Calculated properties

Compound  Space group  Case  Theory  Result
TiTa2V5C4  P3m1, trigonal  -  r2SCAN  density of states within about 0.4 eV of the Fermi level 0.538 states/eV per atom
stannite Cu2HgGeS4  I-42m, tetragonal  biaxial ε∥ = +2.25%, (001) plane  SevenNet-0+D3(BJ) (machine-learned potential)  lowest optical phonon at the zone centre (negative if imaginary) 41.50 cm⁻¹
SrHfZn6Ge3  P-6  -  PET-OMat-S (machine-learned potential)  energy of formation -0.22 eV/atom
BaSrFeBiSe6  F-43m  -  PBE  volume 28.6 Å³/atom
BaAl2HfO6  I-42m, tetragonal  -  PBEsol  energy of formation -3.02 eV/atom
MnMoP2  P-6m2  at 3 GPa  LDA  density of states within about 0.4 eV of the Fermi level 0.499 states/eV per atom; largest spin moment on one atom 1.709 μB
LuTiSeO6  P312, trigonal  lattice fixed to that of LuTiSO6  PBE  mean distance to the nearest neighbour 1.929 Å; mean distance from the Se site to its 6 nearest neighbours 1.891 Å
NaBeSb  P63/mmc, hexagonal  -  GW (G0W0@PBE)  theoretical smallest direct gap 2.157 eV